Ag2CdSiS2Se2 (Fmm2) / r2SCAN (remark: without LO-TO splitting) / highest zone-center phonon frequency: 468 cm⁻¹